Simulation summary

ammonium metaarsenite (P2₁/c, no. 14), (100) facet, H-terminated, with NH₂O beneath by r²SCAN+rVV10 → surface energy σ 0.2 J/m²
RhLaGe₃ (I4mm, no. 107), (100) facet, RhLaGe3-terminated, with RhLaGe3 beneath by r2SCAN → surface energy σ 1.0 J/m²
TiS3 (P21/m), (001) surface, ending in 2 S over Ti by r²SCAN+rVV10 → surface energy σ 0.2 J/m²
inverse spinel nickel aluminate (P4₁22, no. 91), (110) facet, Al-terminated, with 2 O beneath by r²SCAN+U → surface energy σ 1.5 J/m²
Pt₂Pd (I4/mmm, no. 139), (101) facet, terminated by a half layer of Pd, with Pt beneath by r2SCAN → surface energy σ 1.9 J/m²
manganese gallium nitride (Pm-3m, no. 221), (110) facet, terminated by a half layer of Mn, with MnGaN beneath by r2SCAN → surface energy σ 1.5 J/m²
In3SbTe2 (Immm), (001) surface, ending in Te over In by r²SCAN+rVV10 → surface energy σ 0.5 J/m²
Bi₄Sc₅Te (I4/m, no. 87), (100) facet, terminated by a half layer of ScTe, with ScBi beneath by r²SCAN+rVV10 → surface energy σ 0.8 J/m²
Ba4Ir3TaO12 (R-3m), (10-14) surface, ending in half a plane of Ba2O2 over Ir by r2SCAN → surface energy σ 1.5 J/m²
LaRhSi (P213), (110) surface, ending in La over LaRhSi by r2SCAN → surface energy σ 1.4 J/m²
Tl2Fe3S4 (Ibam), (123) surface, ending in 2 Fe over Fe by r2SCAN → surface energy σ 0.4 J/m²
MnRbP₂O₇ (P2₁/c, no. 14), (110) facet, O-terminated, with a half layer of Rb₂O₂ and Rb beneath by r²SCAN+U → surface energy σ 0.5 J/m²